Computed values

GGA-PBEsol predicts that intermetallic Sc2ZrPd2Pt (space group Immm) (remark: doubtful: the cell and its end members may not have kept one structure) has an energy of mixing from Sc2ZrPt3 and Sc2ZrPd3 in the Immm structure of 10.61 meV/atom.